DFT results

Formula; Method; Remark; Reaction threshold energy from thermochemistry at 0 K [eV]
gas-phase dissociative ionization e⁻ + ZnMe(NHtBu) → Zn(NHtBu)⁺ + CH3 + 2 e⁻; B2GP-PLYP-D3(BJ)//ωB97X-D3(BJ); not checked against measurements; 10.48